First-principles data

crystal & symmetry & functional & bulk modulus [GPa] \\
\hline
SnGa$_{2}$MgN$_{4}$ & P$\bar{4}$2$_{1}$c & DFT (r2SCAN) & 158 \\